Simulation summary

crystal & space group & case & method & remark & result \\
\hline
Ra2MgF6 & I4/mmm, tetragonal & neutral fluorine vacancy (2-fold site), 45-atom cell & r²SCAN & - & average outward displacement of the defect's nearest neighbors 0.081 angstrom; maximum change in position of a host atom 0.081 angstrom \\
BaSr2Mn2Si4O14 & C2, monoclinic & neutral silicon vacancy (site 1 of 2), 46-atom cell & HSE & doubtful & average outward displacement of the defect's nearest neighbors 0.360 angstrom; maximum change in position of a host atom 0.707 angstrom \\
Sc6Ru5Ge & Immm, orthorhombic & neutral germanium-on-ruthenium antisite (site 3 of 3), 24-atom cell & r²SCAN & doubtful: the result may have an error that comes from the set-up or the analysis & average outward displacement of the defect's nearest neighbors 0.034 angstrom \\
Hf2TaNbC4 & R-3m & neutral Hf vacancy, 32-atom cell & r²SCAN & - & average outward displacement of the defect's nearest neighbors 0.065 angstrom; maximum change in position of a host atom 0.081 angstrom \\
WTi2SnS8 & C2/m, monoclinic & neutral titanium vacancy, 36-atom cell & r²SCAN & - & average outward displacement of the defect's nearest neighbors 0.118 angstrom; maximum change in position of a host atom 0.278 angstrom \\
AgSAsO & P2_1, monoclinic & neutral arsenic-on-sulfur antisite (site 1 of 2), 32-atom cell & r²SCAN & - & average outward displacement of the defect's nearest neighbors 0.062 angstrom; maximum change in position of a host atom 1.443 angstrom \\
SnSiGe2 & P3m1 & neutral Ge-on-Si antisite (next to 1 Ge and 3 Sn), 32-atom cell & GGA-PBEsol & - & average outward displacement of the defect's nearest neighbors 0.033 angstrom; maximum change in position of a host atom 0.043 angstrom \\
Hf8C3N2 & C2/m & neutral Hf vacancy (next to 3 C and 1 N), 26-atom cell & r²SCAN & - & average outward displacement of the defect's nearest neighbors 0.092 angstrom; maximum change in position of a host atom 0.133 angstrom \\
Co3Pt2Ni3 & P-4m2, tetragonal & neutral platinum-on-cobalt antisite (next to 2 Co, 6 Ni and 4 Pt), 32-atom cell & r²SCAN & - & average outward displacement of the defect's nearest neighbors 0.046 angstrom; maximum change in position of a host atom 0.070 angstrom \\
Sn5HgSe6 & C2/m, monoclinic & neutral tin vacancy (site 1 of 3), 36-atom cell & r²SCAN & - & average outward displacement of the defect's nearest neighbors 0.151 angstrom; maximum change in position of a host atom 0.382 angstrom \\
Zr4Bi3 & I-43d, cubic & neutral bismuth vacancy, 28-atom cell & r²SCAN & - & average outward displacement of the defect's nearest neighbors -0.355 angstrom; maximum change in position of a host atom 1.964 angstrom \\
IrZnGa & P-62m & neutral Ga vacancy, 27-atom cell & r²SCAN & - & average outward displacement of the defect's nearest neighbors -0.059 angstrom; maximum change in position of a host atom 0.197 angstrom \\
SrZrGeO5 & C2/c, monoclinic & neutral oxygen vacancy (site 1 of 3), 32-atom cell & r²SCAN & - & average outward displacement of the defect's nearest neighbors -0.024 angstrom; maximum change in position of a host atom 0.092 angstrom \\
MgLaCu2Si2 & C2/m, monoclinic & neutral magnesium vacancy, 24-atom cell & r²SCAN & - & average outward displacement of the defect's nearest neighbors -0.086 angstrom; maximum change in position of a host atom 0.187 angstrom \\
ordered W0.75Mo0.25 & Fm-3m, cubic & neutral tungsten vacancy (next to 8 W), 32-atom cell & r²SCAN & - & average outward displacement of the defect's nearest neighbors -0.023 angstrom; maximum change in position of a host atom 0.027 angstrom \\
TaWSSe3 & P3m1, trigonal & neutral tungsten vacancy (next to 6 Se), 36-atom cell & r2SCAN+rVV10 & - & average outward displacement of the defect's nearest neighbors 0.031 angstrom; maximum change in position of a host atom 0.060 angstrom \\
La2Ga2Sn & P4/mbm, tetragonal & neutral gallium vacancy, 30-atom cell & r²SCAN & doubtful: the result may have an error that comes from the set-up or the analysis & average outward displacement of the defect's nearest neighbors -0.080 angstrom \\
K2FeC4O4 & Fddd, orthorhombic & neutral potassium vacancy, 44-atom cell & r²SCAN & - & average outward displacement of the defect's nearest neighbors 0.007 angstrom; maximum change in position of a host atom 0.184 angstrom \\
Ni5GaBi & P4/mmm, tetragonal & neutral nickel-on-gallium antisite, 28-atom cell & r²SCAN & - & average outward displacement of the defect's nearest neighbors -0.034 angstrom; maximum change in position of a host atom 0.046 angstrom \\
SnSi10C & Pm, monoclinic & neutral silicon-on-carbon antisite, 72-atom cell & r²SCAN & - & average outward displacement of the defect's nearest neighbors 0.323 angstrom; maximum change in position of a host atom 0.375 angstrom \\
Ga4AsBi3 & P-43m & neutral As vacancy, 32-atom cell & r²SCAN & - & average outward displacement of the defect's nearest neighbors -0.732 angstrom; maximum change in position of a host atom 0.732 angstrom \\
MgHgZn4S6 & P3m1, trigonal & neutral mercury-on-zinc antisite (site 1 of 4), 36-atom cell & r²SCAN & - & average outward displacement of the defect's nearest neighbors 0.181 angstrom; maximum change in position of a host atom 0.190 angstrom \\
Fe2Co3Pd3 & P-4m2, tetragonal & neutral iron-on-palladium antisite (next to 4 Co, 4 Fe and 4 Pd), 32-atom cell & r²SCAN & - & average outward displacement of the defect's nearest neighbors -0.028 angstrom; maximum change in position of a host atom 0.061 angstrom \\
Ti2IrO5 & C2/m, monoclinic & neutral titanium vacancy (site 2 of 2), 48-atom cell & r²SCAN & - & average outward displacement of the defect's nearest neighbors 0.193 angstrom; maximum change in position of a host atom 0.313 angstrom \\